Simulation summary

When interstitial Ti (Ti$_{\mathrm{i}}$) in 3C-carborundum (charge +4) is calculated with hybrid DFT (HSE06) (remark: from a small supercell, whose images affect the defect strongly), the on-site force constant of Ti (in any direction) is 45.4 eV/Å².